Q: What does DD-r²SCAN give for C at a substitutional site adjacent to C at a substitutional site in germanium-I (total magnetic moment 0 μB for q = 0 and 1 μB for q = -1) (remark: the pair isn't bound at some charges; one vibration describes it poorly; from an extrapolated curve; such values missed their lab check)?
A: The Huang–Rhys S of the final charge state 0 after a vertical transition at the geometry of charge state -1 is 9.7 and the Huang–Rhys S of the final charge state -1 after a vertical transition at the geometry of charge state 0 is 63.

Q: What does HSE06 give for Si on Zr's site next to Ti on Zr's site in monoclinic ZrO2 (P21/c) (charge -1, spin 1/2, about C1 symmetry, nucleus: Ti with 7 O at 2.01 to 2.37 Å and 1 Si at 2.84 Å, part of the defect and with the most spin)?
A: The Voronoi spin population of the atom is 0.903 electrons, the site-projected net spin of s character (PAW sphere) is 0.005 electrons, the atomic p spin population ρp (PAW sphere) is 0.007 electrons and the d contribution to the site's PAW-sphere spin magnetisation is 0.868 electrons.

Q: What does RPBE//rev-vdW-DF2 give for the reaction Zr(C2H5)CpCl2* → ZrCpCl2* + C2H5* on Al-terminated D023-ZrAl3(110) (remark: this method puts whole depositions too far uphill; a bond is so stretched that an adsorbate may be little more than its pieces)?
A: The energy change of the surface reaction, each species adsorbed on its own is -0.82 eV.

Q: What does HSE06 give for Au on Mo's site in alpha-MoO3 (Pnma) (with the pure elements as reservoirs) (remark: an unsure finite-size correction; a hybrid suits this metal reservoir poorly; not checked against measurements)?
A: The E_f(q = -5, EF = E_VBM) is 24.48 eV.

Task: estimate the TASK result for N_O with added F near the a-Al2O3/a-InGaZnO4 interface (2.5 Å into the a-InGaZnO4 from interface 1) (remark: one site in one model; a metastable level in HSE06; the glass itself may hold the carrier; includes a wider rearrangement of the stack; the same calculation in HSE06 missed its lab check).
Answer: (+3/+2) charge transition level above the VBM of amorphous InGaZnO4 2.13 eV

Task: estimate the PBEsol on HSE06 geometries result for Pt substituting for Ga in wurtzite gallium nitride (charge -1, spin 1, about C3v symmetry, nucleus: N with 3 Ga at 1.90 Å and 1 Pt at 2.09 Å, 2.09 Å from the atom with the most spin).
Answer: ¹⁴N isotropic hyperfine coupling constant 0.18 MHz, dipolar hyperfine coupling T of ¹⁴N (A∥ = A_iso + 2T) -1.37 MHz, ¹⁴N quadrupole coupling constant e²qQ/h -0.45 MHz and Voronoi spin population of the atom 0.088 electrons

Task: estimate the optB88-vdW//rev-vdW-DF2 result for Br transfer from adsorbed SiBr2Cl to the Mo/Si-terminated tetragonal MoSi2(110) surface to give SiBrCl* and Br* (remark: not checked against measurements).
Answer: energy change of the surface reaction, each species adsorbed on its own -0.06 eV

Q: What does r²SCAN on HSE06 geometries give for Nb substituting for Mg in B1 magnesium oxide (charge +1, spin 1, about D4h symmetry, nucleus: O with 1 Nb at 2.11 Å and 5 Mg at 2.12 to 2.15 Å, 2.11 Å from the atom with the most spin, mean of 4 alike) (remark: in a test radical the isotropic part was over 25% off the all-electron value)?
A: The ¹⁷O A_iso is -2.71 MHz and the ¹⁷O anisotropic HFCC A_aniso (A∥ = A_iso + 2A_aniso) is -3.75 MHz.

Q: What does rev-vdW-DF2 give for the reaction Rh(MeCp)* → Rh(cyclo[C(CH2)CHCHCHCH])* + H* on Rh(100) (remark: the barrier may be too low, as DFT didn't follow the whole path)?
A: The dTS(C-H), breaking bond is 1.50 Å, the imaginary frequency of the transition state (magnitude, rigid slab) is 931 cm-1, the Q_ads^TS (Bader, net) is -0.17 e and the zero-point energy correction to the forward activation energy is -0.14 eV.

Q: What does binary-encounter-Bethe (BEB) theory on G0W0 levels//ωB97X-D3(BJ) give for gaseous CF3CHO (name: trifluoroacetaldehyde) (remark: not checked against measurements)?
A: The electron-impact TICS at 12 eV is 0.0122 Å², the electron-impact TICS at 15 eV is 0.187 Å², the electron-impact TICS at 20 eV is 1.10 Å², the electron-impact TICS at 30 eV is 3.55 Å², the electron-impact TICS at 50 eV is 6.40 Å² and the electron-impact TICS at 70 eV is 7.62 Å².

Task: estimate the LAK ΔSCF on r²SCAN geometries result for a Hf atom (bonded to 6 O at 1.97 to 2.48 Å and 1 N at 2.54 Å; bonded to the added O; 2.6 Å into the monoclinic HfO2(010) from the electrode's outer plane) at interstitial O (4.1 Å into the monoclinic HfO2(010) from the electrode's outer plane) in a stack of monoclinic HfO2(010) sandwiched between TiN(001) electrodes (remark: atoms' shifts narrowly missed their lab check; one small model of the interface; the stack has a lower, rebuilt form; includes a wider rearrangement of the stack; atoms move off their sites; without the defect, a final state screened by an electron from the metal, up to 1 eV under the poorly screened one; a final state screened by an electron from the metal, up to 1 eV under the poorly screened one; the frozen core made Hf's shifts 21% too large in test molecules).
Answer: Hf 4f core-level shift relative to the same atom in the defect-free structure 0.60 eV

Q: What does ωB97X-D3(BJ) give for gaseous Ti(GeH3)(NMe2)3⁻ (doublet, anion of: tris(dimethylamido)(germyl)titanium)?
A: The Hirshfeld charge of the titanium atom is 0.35 e, the Hirshfeld charge on the germyl ligand is -0.43 e, the lowest net charge (Hirshfeld) on an individual dimethylamide ligand is -0.32 e, the most positive Hirshfeld (stockholder) charge on a coordinated N(CH₃)₂ group is -0.28 e, the Hirshfeld atomic spin population of titanium is 0.89 and the Hirshfeld spin population on the germyl ligand is 0.03.

Task: estimate the PBEsol result for the band of the O-H stretch of hydrogen-bonded OH bonded to Si (one mode per cell) at the reacting site after the step O-H* + O-Si(nPr)Cl2* → (O)2Si(nPr)Cl* + HCl (earlier: Si(nPr)Cl3 binds at O-H and loses Cl as HCl) on amorphous SiO2 with 4.1 OH per nm² (1.5 nm² cell) (remark: not checked against measurements; one small patch, and a learned potential made the glass; the product may have lower forms).
Answer: absolute IR intensity A per cell (E-field perpendicular to the surface) 8.4 km/mol

Q: What does rev-vdW-DF2 give for an ordered monolayer of the carboxylic acid C12H25NO2 (R-COOH → RCOO* + ½ H2, R = 11-aminoundecyl) on bare Co(0001) (5.44 molecules per nm², 2 per cell) (remark: this kind of calculation missed its lab check; such changes were mostly too negative)?
A: The work function shift relative to the uncoated surface is -2.37 eV.

Q: What does r²SCAN give for a Ge3≡Ge• dangling bond near the HfO2/Ge(001) interface (0.7 Å into the Ge from interface 2, the lower (001) face of Ge against HfO2, total charge 0, reaction: among the atoms of Ge• + HCl, a step that breaks Ge-Ge, Hf-O and O-H and forms Ge-H and Hf-Cl) (remark: one path at one site in one model; the end is hardly a minimum; the products have a lower arrangement; not checked against measurements)?
A: The energy of the final state with respect to the neutral dangling bond plus free HCl is 0.47 eV.

Task: estimate the HISS result for Sc substituting for Al adjacent to a missing Al atom in wurtzite aluminum nitride (P6_3mc) (total magnetic moment 2 μB for q = -1 and 1 μB for q = -2) (remark: from an extrapolated curve; such barriers missed their lab check, and real ones can be far lower).
Answer: height of the crossing point above the initial-state minimum in the configuration coordinate diagram, electron capture at q = -1 2.11 eV and classical barrier to hole trapping by the defect in charge state -2, from configuration-coordinate curves 1.28 eV

Q: What does PBEsol give for Nb-site Ag impurity at the mixed dislocation (b = 1/2⟨111⟩, character angle 71°) in niobium (Nb) (Im-3m) (1/2⟨111⟩(110) slip system, dislocation line along ⟨111⟩, one defect every 8.5 Å along the dislocation)?
A: The shortest bond length of Ag at the dislocation core is 2.64 Å, the Löwdin atomic charge of Ag at the dislocation core is 0.62 e, the distance of the lowest-energy site from the dislocation core centre is 1.5 Å and the percentage excess in Voronoi volume at its preferred site in the pristine core is -4.1 %.

Q: What does DD-r²SCAN give for a Ga antisite on the As site adjacent to a missing As atom in cubic gallium arsenide (μ_tot(q = -2) = 1 μB, μ_tot(q = -3) = 0 μB, q = -2 in a metastable atomic configuration) (remark: one charge is never the lowest (negative U); the same atoms are lower as another defect; the carrier moves to other atoms on the way, and a lower barrier may exist; such barriers missed their lab check, and real ones can be far lower)?
A: The activation barrier for capture of a hole at charge -3, Marcus model is 0.88 eV.

Task: estimate the HSE06 result for N substituting for O adjacent to Y substituting for Ge in α-quartz germania (P3_121) (charge +1, spin 1/2, about C1 symmetry, nucleus: O with 2 Ge at 1.75 Å, 2.81 Å from the atom with the most spin) (remark: a lower, rearranged state exists).
Answer: ¹⁷O A_iso -2.39 MHz, ¹⁷O anisotropic HFCC A_aniso (A∥ = A_iso + 2A_aniso) -2.60 MHz, e²qQ/h for ¹⁷O -9.10 MHz, η_EFG 0.27, Voronoi spin population of the atom 0.013 electrons and atomic p spin population ρp (PAW sphere) 0.011 electrons

Q: What does ωB97M-V/SMD//B3LYP-D4 with 12 explicit outer waters give for [WOF5]²⁻(aq) (spin-1/2 octahedral complex)?
A: The total IAO charge on the outer water molecules is -0.36 e.

Task: estimate the optB88-vdW//rev-vdW-DF2 result for the reaction Ni(dmap)2* → Ni(CH3N(CH3)CH2C(CH3)O)(dmap)* + H* on Ni/Si-terminated NiSi(111) precovered with 3.9 I per nm² (1.54 nm² cell, dmap: 1-dimethylamino-2-propoxide) (remark: the same calculation in rev-vdW-DF2 missed its lab check on clean surfaces' barriers; the saddle has no imaginary mode on a rigid slab).
Answer: activation barrier relative to the adsorbed reactant 2.29 eV

Q: What does rev-vdW-DF2//r²SCAN+rVV10 give for the etch step (*Si)GeF3 + HF(g) → *SiH + GeF4(g) (HF breaking the last Ge-Si back bond; once the site has reacted with 2 HF) on Si0.5Ge0.5(100)-(2×1), with one H on each dimer atom (at the Ge that starts bonded to F at 1.73, F at 1.75, F at 1.75 and Si at 2.39 Å, whose 2.39 Å bond breaks, 1.22 nm² cell) (remark: r2SCAN+rVV10 missed its lab check on barriers; may include the relief of strain in an etched pit; one random arrangement of the alloy)?
A: The reverse activation energy relative to the adsorbed products is 1.63 eV.

Task: estimate the r²SCAN result for amorphous indium tin oxide (In:Sn = 5:1 in atomic ratio) with interstitial hydrogen (charge +1, hydroxyl O bonded to In at 2.11, 2.35 and 2.43 Å, next O at 1.76 Å from H) (remark: a learned potential made the glass; this method's wavenumbers just missed their lab check).
Answer: ω(O-H), harmonic stretch 3158 cm-1, O-H bond length 0.993 Å and QTAIM charge of H 0.60 e

Q: What does r²SCAN+rVV10 give for Fe_2 cluster on an h-BN monolayer (most stable three-dimensional or standing geometry)?
A: The closest Fe···Fe contact within the cluster is 2.11 Å, the nearest-neighbor distance to a surface N atom is 2.31 Å, the cluster net charge from Bader analysis is 0.20 e, the sum of the Hirshfeld spin moments of the cluster atoms is 6.0 μB and the adhesion energy of the cluster to the support, without cluster relaxation energy (positive = attractive) is 0.68 eV.